DFT results

GGA-PBE gives the indium gallium antimonide InGaSb<sub>2</sub> (No. 156) a formation energy per atom of -0.11 eV atom⁻¹.
MACE-MPA-0 (machine-learned potential) predicts that the gallium aluminum oxide GaAl<sub>3</sub>O<sub>6</sub> (No. 146) has a formation energy per atom of -2.87 eV atom⁻¹.
PET-OMat-S (machine-learned potential) predicts that MoNiSiGe (No. 25) has a formation energy per atom of -0.15 eV atom⁻¹.
vdW-DF2 predicts that PtSbTe<sub>3</sub> (No. 166) has a formation energy per atom of -0.08 eV atom⁻¹.